DD-RSH-CAM predicts that a Gd dopant on a Si site (Gd_{Si}) in hafnium orthosilicate (HfSiO₄) (space group #141) has a distance from the Gd atom to its nearest neighbour, O (charge 0) of 2.05 Å, a displacement of the Gd atom from the lattice site (charge 0) of 0.57 Å, a distance from the Gd atom to its nearest neighbour, O (charge -1) of 2.05 Å and a displacement of the Gd atom from the lattice site (charge -1) of 0.48 Å.
DD-RSH-CAM gives a Gd dopant on an Y site (Gd_{Y}) in YAG (yttrium aluminum garnet) (space group #230) a distance from the Gd atom to its nearest neighbour, O (charge 0) of 2.34 Å and a displacement of the Gd atom from the lattice site (charge 0) of 0.00 Å.